First-principles data

Pd2Si [P-62m], Cu on Si's site, the lowest of the inequivalent sites
functional: RPBE on r²SCAN geometries
remark: not checked against measurements
Cu impurity formation energy, referenced to bulk Cu and bulk Si: 1.43 eV

tantalum diboride [P6/mmm], C at a vacancy trap on the B sublattice, C next to 3 B, including the vacancy's formation, C taken from CH4 with release of H2, removed B referred to the pure element
functional: DFT-r2SCAN
remark: not checked against measurements; the real crystal is probably full of vacancies, unlike this ideal one
E_sol (no ZPE): 4.15 eV
heat of solution with zero-point correction: 3.57 eV

Rh interstitial in a-ZrSiO4, charge -1, Fermi level at mid-gap, mean over cells' lowest sites
functional: r²SCAN+rVV10 on r²SCAN geometries
remark: not checked against measurements; a learned potential made the glass
dissolution energy relative to bulk Rh: 3.45 eV
formation energy with μ_Rh set to the energy of an isolated Rh atom: -2.34 eV

Mo2C [Pbcn], Li on Mo's site
functional: DFT-r2SCAN
remark: not checked against measurements
Li impurity formation energy, referenced to bulk Li and bulk Mo: 0.60 eV

Co interstitial in a-Si4O5N2, charge -1, Fermi level at mid-gap, mean over cells' lowest sites
functional: HSE06 on r²SCAN geometries
remark: not checked against measurements; a learned potential made the glass
formation energy with μ_Co set to the energy of an isolated Co atom: -0.86 eV

molybdenum disilicide [I4/mmm], Ga(Si), rich limits set by the pure elements or spontaneous vacancies, ignoring other compounds
functional: optB86b-vdW on r²SCAN geometries
remark: not checked against measurements; may not be converged with the cell's size
defect formation energy of dissolved Ga, Mo-rich chemical potentials, bulk Ga reference: -0.21 eV
defect formation energy of dissolved Ga, Si-rich chemical potentials, bulk Ga reference: 0.48 eV

vanadium nitride [P-6m2], F at a vacancy trap on the V sublattice, F next to 2 V and 4 N, including the vacancy's formation, F taken from F2 gas, removed V referred to the pure element
functional: RPBE on rescaled r²SCAN geometries
remark: not checked against measurements
E_sol (no ZPE): 4.16 eV
ZPE-corrected solution energy (ZPE from r2SCAN): 4.23 eV

ditantalum nitride [P-31m], Ir(Ta)
functional: DFT-r2SCAN
remark: not checked against measurements
Ir impurity formation energy, referenced to bulk Ir and bulk Ta: 2.67 eV

RuTi [Pm-3m], O(i), most stable site, O next to 2 Ru and 4 Ti, O taken from O2 gas
functional: DFT-r2SCAN
remark: not checked against measurements
E_sol (no ZPE): -1.57 eV
heat of solution with zero-point correction: -1.53 eV

vanadium disilicide [P6222], Br at a vacancy trap on the Si sublattice, Br next to 5 V and 9 Si, including the vacancy's formation, Br taken from Br2 gas, removed Si referred to the pure element
functional: RPBE on rescaled r²SCAN geometries
remark: not checked against measurements
E_sol (no ZPE): 3.72 eV
ZPE-corrected solution energy (ZPE from r2SCAN): 3.75 eV

IrSi [Pnma], Ti on Si's site
functional: DFT-r2SCAN
remark: not checked against measurements
Ti impurity formation energy, referenced to bulk Ti and bulk Si: 0.38 eV

osmium [P63/mmc], C(i), most stable site, C next to 6 Os, C taken from diamond
functional: RPBE on rescaled r²SCAN geometries
remark: the same calculation in r2SCAN missed its lab check on heats of solution
E_sol (no ZPE): 2.92 eV